DFT results

With transition-state theory on r2SCAN+rVV10 (no better than guessing on published processes), we obtain for the initial uptake of MoCl5 after the inhibitor pivalic acid (100 Pa; a full layer wherever it stays) on bare Mo(110) versus amorphous Si3N4 with 4.3 NH2 and 4.3 NH per nm² (precursor at 10 Pa) (remark: this method missed its lab check on sticking probabilities; first steps on ideal surfaces, not a film's selectivity; one patch of a glass that a learned potential made; the slab has a lower form; this approach missed its lab check on selectivity; uptake on Si3N4 may be too low) a log10[uptake rate on Mo(110) / uptake rate on Si$_3$N$_4$] at 250 °C of 56.3.